We ran r2SCAN on a Ge dangling bond (backed by three Si) near the interface of SiO2 on relaxed Si0.75Ge0.25(001) (0.5 Å into the Si0.75Ge0.25 from interface 2, total charge +1, reaction: Ge-H + H in a bond of the channel → bare Ge + H2) (remark: one path at one site in one model; the reactants have a lower arrangement; the same calculation in HSE06 missed its lab check) and found that its energy of the initial state relative to the neutral dangling bond alone, H2 in the gas and a hole at the valence edge of Si0.75Ge0.25 is 0.33 eV.
We ran PBEsol on the band of the antisymmetric W-O stretch of O bonded to three W (the higher in wavenumber of 2 such; 8 modes per cell) on W(110), with half a layer of O in threefold hollows (2×1) (1.1 nm² cell) and found that its mean length of the stretching bonds is 2.054 Å.
When an O atom (neighbours Ga at 1.82 Å (which has 4 O), Zn at 1.92 Å (4 O), Zn at 1.93 Å (4 O); 2.99 Å from the defect) at an O vacancy (charge 0; the missing O was bonded to 4 Zn; nearest metals Zn at 1.5 Å, Zn at 1.5 Å, Zn at 1.8 Å, Ga at 2.9 Å and Zn at 3.0 Å) in amorphous Ga-Zn oxide (Ga:Zn = 1:2) is calculated with LAK on r2SCAN geometries (remark: such values missed their lab check; a learned potential made the glass), the quadrupole coupling C_Q of ¹⁷O is 3.96 MHz and the field-gradient asymmetry η is 0.80.
When the reaction MoCl5 → MoCl4* + Cl* on clean Ru(0001) (slab cell with a surface area of 1.01 nm²) is calculated with RPBE//r2SCAN+rVV10 (remark: r2SCAN+rVV10 missed its lab check on barriers), the activation barrier (from the adsorbed state) is 0.11 eV and the transition-state energy (relative to the separated reactants) is -2.89 eV.
We ran r2SCAN + a Boltzmann size-effect model on hexagonal ReB2 in P63/mmc, No. 194 (single-crystalline, (0001) top surface, I ∥ [11-20], specularity parameter p = 0 at all surfaces) (remark: not checked against measurements; its bulk resistivity comes from a calculation that missed its lab check) and found that its thin-film resistivity at 295 K (5 nm thick) is 22.1 μΩ cm, its thin-film resistivity at 295 K (10 nm thick) is 18.1 μΩ cm and its thin-film resistivity at 295 K (20 nm thick) is 15.6 μΩ cm.
We ran rev-vdW-DF2//r2SCAN+rVV10 on the reaction O-H* + Ru(tmm)(CO)3 → O-Ru(CO)3(tmm·H)* (Ru(tmm)(CO)3 = tricarbonyl(trimethylenemethane)ruthenium) on amorphous HfO2 with 6.7 OH per nm² (1.19 nm² cell) (remark: r2SCAN+rVV10 missed its lab check on barriers; one patch of a glass that a learned potential made) and found that its activation barrier (from the adsorbed state) is 1.22 eV and its transition-state energy (relative to the separated reactants) is 0.53 eV.
We ran PBEsol + Boltzmann transport with a constant mean free path on Mg3Ru2 in P4132, No. 213 (r2SCAN lattice parameters and atomic positions) (remark: not checked against measurements) and found that its transverse orbital magnetoresistance Δρ/ρ (averaged over three axes, with field times mean free path at 100 T nm) is 0.82 %, its transverse orbital magnetoresistance Δρ/ρ (averaged over three axes, with field times mean free path at 1000 T nm) is 39 %, its longitudinal orbital magnetoresistance Δρ/ρ (averaged over three axes, with field times mean free path at 100 T nm) is 0.52 % and its longitudinal orbital magnetoresistance Δρ/ρ (averaged over three axes, with field times mean free path at 1000 T nm) is 13 %.
We ran r2SCAN on HSE06 geometries on C substituting for Si complexed with F substituting for O in quartz (SiO2) in P3221, No. 154 (charge 0, spin 1/2, about C1 symmetry, nucleus: O with 1 C at 1.37 Å and 1 Si at 1.64 Å, 1.37 Å from the atom with the most spin) and found that its quadrupole coupling eQVzz/h of ¹⁷O is -9.12 MHz and its net spin on the atom (in its Voronoi cell) is 0.088 electrons.